formula; symmetry; case; theory; remark; result
the reaction Mo(CH3NCH2)(N(CH3)2)* → Mo(N(CH3)2)* + CH3NCH2* on Mo(111); -; -; harmonic transition-state theory on r2SCAN+rVV10//rev-vdW-DF2; the same calculation in rev-vdW-DF2 missed its lab check on barriers; "log10 of the rate constant of the forward reaction in s⁻¹ at 200 °C 5.9; log10 of the rate constant of the forward reaction in s⁻¹ at 300 °C 7.2; log10 of the rate constant of the forward reaction in s⁻¹ at 400 °C 8.2; log10 of the backward rate constant in site⁻¹ s⁻¹ at 300 °C and unit coverages 6.6"
gaseous AsMe2(SMe); -; name: (methanethiolato)dimethylarsine; binary-encounter-Bethe (BEB) theory on Hartree-Fock orbitals with an ωB97M-V threshold; not checked against measurements; "total electron-impact ionization cross section Q_ion(10 eV) 0.520 Å²; total electron-impact ionization cross section Q_ion(12 eV) 1.49 Å²; total electron-impact ionization cross section Q_ion(15 eV) 3.37 Å²; total electron-impact ionization cross section Q_ion(20 eV) 7.18 Å²; total electron-impact ionization cross section Q_ion(30 eV) 12.4 Å²; total electron-impact ionization cross section Q_ion(50 eV) 16.2 Å²"
amorphous Si3N4 with 4.3 NH2 and 4.3 NH per nm²; -; "reaction [C4H11N]* + MoCl5 → [C4H11N]·MoCl5 at a full inhibitor layer of butylamine (bound by BuNH2 → C4H11N*; 1.7 per nm²), less one molecule per cell,, 1.16 nm² cell, gas at 10 Pa"; transition-state theory on HSE06-D3(BJ)//r2SCAN+rVV10; "not checked against measurements; its edge-sharing tetrahedra may be unusually reactive; its electronic state is in doubt; one patch of a glass that a learned potential made; the slab has a lower form; with estimated vibrations"; decadic logarithm of the rate coefficient in s⁻¹ for reaction out of the adsorbed state at 400 °C -5.4
NiSi; Pnma, #62; brittle cleavage parallel to the (101) crystallographic plane, MnP structure, setting with c > a > b, interlayer spacing 0.71 Å at the cut, Si termination on both surfaces; r2SCAN; -; "unrelaxed E_sep (opening δ = 1.4 Å) 3.349 J/m^2; unrelaxed E_sep (opening δ = 1.9 Å) 3.789 J/m^2; unrelaxed E_sep (opening δ = 2.6 Å) 3.996 J/m^2; unrelaxed E_sep (opening δ = 3.6 Å) 4.103 J/m^2; rigid separation energy in the large-separation limit 4.154 J/m^2"
N/Cu(111) adlayer system with atomic N; -; cell cross-section 0.9 nm^2; rev-vdW-DF2; -; adlayer formation energy per adsorbate at 1.1/nm², with gas-phase N₂ as the reference state 1.29 eV
amorphous multicomponent oxide with In, Ga and Zn cations in a mole ratio of 1:3:6; -; "O atom (bonded to 1 In, 1 Ga and 2 Zn; 2.76 Å from the defect) at an O vacancy holding one H (charge +1; as H on metal; the missing O was bonded to 1 In, 1 Ga and 2 Zn; nearest metals Ga at 1.9 Å, Zn at 2.0 Å, Zn at 2.4 Å, In at 2.8 Å and Zn at 3.6 Å)"; r2SCAN; "such values missed their lab check; a learned potential made the glass"; "C_Q(¹⁷O) -2.36 MHz; quadrupolar asymmetry 0.42"
Al; Fm-3m, #225; -; RPBE; not checked against measurements; Al Frenkel defect formation energy per pair, non-interacting limit 3.31 eV
underdense amorphous InGaZnO₄ of density 5.24 g/cm³; -; In atom (bonded to 5 O at 2.01 to 2.23 Å), undefected host, quenched structure no. 3; LAK on r2SCAN geometries; "such values missed their lab check, which had only other elements; a learned potential made the glass"; ¹¹⁵In C_Q -350 MHz
aqueous oxidation of the Si-P bond of SiH2(OH)-PH2 (a cluster model of phosphorus-doped silicon) by H2O2; -; 3 additional explicit water molecules, 1 M etchant, stepwise oxidation; ωB97M-V/SMD//B3LYP-D4; this method missed its lab check; electronic energy change from the isolated reactants to the product complex -455.7 kJ mol⁻¹
MgCl₂(10-14) facet; -; reaction Mg* + 2 Cl* + HI(g) → Mg vacancy + MgClI(g) + HCl(g) at a top Mg atom (originally bonded to 5 Cl), 1.56 nm^2 surface supercell; ωB97M-V//r2SCAN+rVV10; r2SCAN+rVV10 missed its lab check on which materials etch; net reaction energy per atom removed 3.33 eV
CoSi; P2₁3, #198; unsupported nanowire of diameter 1.08 nm with its axis along [100], made, Co₁₉Si₁₉ per period, 38 atoms in total; r2SCAN; "this method missed its lab check on elements' work functions; magnetic here, unlike the bulk, perhaps spuriously"; electron work function 4.68 eV
clean monoclinic WO₃(001); -; ordered monolayer of the sulfonic acid C18H38O3S (R-SO3H → RSO3* + H*, R = octadecyl, H* on a surface anion), 2-molecule cell, 3.69 molecules/nm²; optB88-vdW on rev-vdW-DF2 geometries; not checked against measurements; energy of reaction per attached molecule starting from the unfunctionalised substrate and the gas (negative if downhill) -3.45 eV
the gas-phase ion-pair formation e⁻ + SnF4(OH2) → SnF3(OH2)⁺ + F⁻ + e⁻; -; -; B2GP-PLYP-D3(BJ)//ωB97X-D3(BJ); not checked against measurements; thermodynamic threshold energy at 0 K 9.59 eV
slab model of the monoclinic HfO₂ (110) surface (P21/c, free-standing, 8 cation layers); -; HF uptake: 1 per 38 Å² per face; LDA on r2SCAN+rVV10 geometries; "not checked against measurements; sensitive to the arrangement of H"; abs. face-to-face vacuum-level offset 0.00 eV
Mo replacing Ti at the (011) twin boundary in C54-phase TiSi₂; -; solute coverage of one atom per 1.13 nm², a < b < c setting; PBEsol; not checked against measurements; minimum segregation energy over all sites, relative to a substitutional site in bulk TiSi₂ (negative if bound) 0.07 eV
amorphous In-Ga-Zn oxide (In:Ga:Zn = 2:1:1); -; "O atom (bonded to 3 In and 1 Zn; 3.14 Å from the defect) at an O vacancy (charge +2; the missing O was bonded to 3 In and 1 Zn; nearest metals In at 2.4 Å, Zn at 2.5 Å, In at 2.6 Å, In at 2.6 Å and In at 3.4 Å)"; LAK on r2SCAN geometries; "such values missed their lab check; a learned potential made the glass"; C_Q(¹⁷O) -2.48 MHz
aluminum adatom on free-standing single-layer 1T-ZrS₂; -; -; r2SCAN+rVV10; such values missed their lab check; "E(+1/+2) - E_VBM 0.87 eV; E_CBM - E(+1/+2) 0.67 eV; defect level ε(+2/+1) with respect to the vacuum level -5.93 eV"
AlI adsorbed on the Al/Sc termination of Al₃Sc(111); -; -; detailed balance with unit sticking on RPBE//rev-vdW-DF2; the same calculation in rev-vdW-DF2 missed its lab check on binding energies; "log10(k_des/s⁻¹) at 200 °C -2.9; log10(k_des/s⁻¹) at 300 °C 0.4; log10(k_des/s⁻¹) at 400 °C 2.7"
regular Al-O bonding site near the all-amorphous interface of Al₂O₃ on InGa₃Zn₂O₈; -; 0.1 Å into the amorphous InGa3Zn2O8 from interface 1, total charge 0, reaction: among the atoms of Al-O + H2, a step that breaks In-O and H-H and forms In-H, Zn-O and O-H; HISS; "one path at one site in one model; a more direct path may be much lower; not checked against measurements"; "forward barrier height 1.05 eV; activation energy for the reverse reaction, E_a,r 0.11 eV"
Se + Kr system (two neutral atoms in free space); -; lowest state found, positive when the dipole vector (− to +) points toward Kr; scalar-relativistic r2SCAN; -; "dipole moment μ at an interatomic distance of 0.3 Å 0.89 D; dipole moment μ at an interatomic distance of 0.35 Å 0.46 D; dipole moment μ at an interatomic distance of 0.4 Å -3.89 D; dipole moment μ at an interatomic distance of 0.45 Å 0.84 D; dipole moment μ at an interatomic distance of 0.5 Å 0.72 D; dipole moment μ at an interatomic distance of 0.6 Å 1.12 D"
Ta (single atom) / free-standing pristine 1L GaS; -; -; rev-vdW-DF2 on r2SCAN+rVV10 geometries; "not checked against measurements; a trap on the path costs more to leave"; through-plane migration barrier across the sheet from the landing site 0.29 eV
Nb_W in free-standing monolayer 2H-WS₂ under 2% biaxial compressive strain; -; -; HSE06; "depends on the cell's size; not checked against measurements"; charge-neutral formation energy with respect to bcc niobium and bcc tungsten -0.34 eV
Si; Fd-3m; C on Si's site at the Lomer edge dislocation, Burgers vector 1/2⟨110⟩, line along ⟨110⟩, glide plane (001), core structure: 5/7 ring, one defect per 15.4 Å of line; HSE06 on r2SCAN geometries; "not checked against measurements; the crystal between the cell's cores is strongly sheared"; "thermodynamically stable defect charge state at the core, midgap Fermi level 0.00 e; lowest-formation-energy charge state in the bulk crystal, E_F at midgap 0.00 e"
amorphous In-Ga-Zn oxide (In:Ga:Zn = 4:2:3); -; "O atom (bonded to 4 In; 3.16 Å from the defect) at interstitial H (charge -1; as H on metal; nearest metals In at 1.8 Å, In at 2.2 Å, Zn at 2.4 Å, In at 2.5 Å and In at 3.1 Å)"; LAK on r2SCAN geometries; "such values missed their lab check; a learned potential made the glass; usually not the lowest form at this charge"; C_Q(¹⁷O) 2.35 MHz
aqueous conversion of [Cu(C2H3O2)2]⁻ (linear, singlet, ligand bound by 2 carboxyl O) to [Cu(C2H3O2)2(H2O)]⁻ (T-shaped, singlet, ligand bound by 2 carboxyl O); -; "balanced by liquid water; ligand, in any protonation state: acetate"; ωB97M-V/SMD//B3LYP-D4 with no outer waters; not checked against measurements; change in standard Gibbs free energy at 25 °C 23.6 kJ mol⁻¹
the reaction Rh(acac)(cod)* → Rh(CH3C(O)CHC(CH2)O)(cod)* + H* on Rh(111) precovered with 1.3 acac per nm²; -; 1.57 nm² cell, acac: acetylacetonate, cod: 1,5-cyclooctadiene; optB88-vdW//rev-vdW-DF2; "the same calculation in rev-vdW-DF2 missed its lab check on clean surfaces' barriers; any barrier to entering the layer is left out"; transition-state energy referenced to the vapour-phase reactant -1.94 eV
the gas-phase ligand exchange NbF5 + SiH2Cl2 → NbHF4 + SiHCl2F; -; -; ωB97M-V//ωB97X-D3(BJ); not checked against measurements; enthalpy of activation at 298 K (singlet pathway, from separated reactants) 60.9 kJ mol⁻¹
gaseous Si(NH2)4; -; name: tetraaminosilane; binary-encounter-Bethe (BEB) theory on Hartree-Fock orbitals with an ωB97M-V threshold; not checked against measurements; "maximum total EI cross section 13.3 Å²; electron kinetic energy at the ionisation cross-section peak (E_peak) 77 eV"
aqueous Si–N cleavage of the Si(NH₂)F₂-NHSiH₃ cluster model of SiN_x with water as the reactant and H₃PO₄ as the promoter; -; associative pathway, 3 additional explicit waters, etchant concentration 1 mol/L; ωB97M-V/C-PCM//B3LYP-D4; "this method missed its lab check; the change with temperature is unreliable; probably overstates the barrier, as another protonated group would leave first; ωB97M-V's Si-N barriers are far below those from measured etch rates"; "log10 of the Eyring rate constant per bond (s⁻¹) at 80 °C and 1 M etchant 1.8; log10 of the Eyring rate constant per bond (s⁻¹) at 160 °C and 1 M etchant 3.8"
gaseous ZrCp2Cl; -; name: chlorobis(cyclopentadienyl)zirconium; B2GP-PLYP-D3(BJ)//ωB97X-D3(BJ); "not checked against measurements; a ground state's spin is unsure"; "adiabatic electron affinity 0.55 eV; vertical detachment energy (VDE) of the anion 0.65 eV"
fluorinated bixbyite In2O3(111), with 3.4 F per nm²; -; ligand transfer F* + SiHCl(CH3)2 → H* + SiFCl(CH3)2, which hands H to a top In atom (originally bonded to 3 O and 3 F), 1.78 nm² cell; rev-vdW-DF2//r2SCAN+rVV10; not checked against measurements; "energy of adsorption before the reaction step (negative if bound) -0.38 eV; energy change of reaction, separated reactants to products after desorption 0.08 eV; reaction energy to the adsorbed products, referenced to the separated reactants, excluding desorption -0.42 eV; energy to desorb the gaseous product 0.50 eV"
gas-phase dissociative ionization e⁻ + BMe2(NMe3) → BMe2⁺ + NMe3 + 2 e⁻; -; -; ωB97M-V//ωB97X-D3(BJ); not checked against measurements; thermodynamic threshold energy at 0 K 6.87 eV